When MnFeAl₃Si in No. 136 (spin-paired calculation) is calculated with DFT-r2SCAN, the computed least direct gap is 0.37 eV.

When Mg₃Ni₂Mn₃O₈ in No. 21 is calculated with r2SCAN+U, the energy of formation is -2.17 eV/atom.

When La₇Zr₅Os₃O₂₈ in No. 166 is calculated with DFT-HSE06, the computed least direct gap is 2.16 eV.

We ran DFT-r2SCAN on La₃Pd₇Ge₄ in No. 12 and found that its shear modulus is 40 GPa and its Young's modulus is 107 GPa.